Computed values

Compound & Space group & Functional & Remark & Energy of mixing ΔE_mix (reference states: Nb2C and Ta2C, both in space group Pnma) [meV per atom] \\
\hline
Ta7NbC4 & Pm & LAK & doubtful: it includes the strain energy of another functional's geometry & 4.377 \\